Compound	Symmetry	Case	Theory	Remark	top zone-centre optical mode [1/cm]
Fr2BaSrF6	Fm-3m	ε_biax = +1% in the (111) plane	PET-MAD-S 1.6 (machine-learned potential)	without LO-TO splitting	411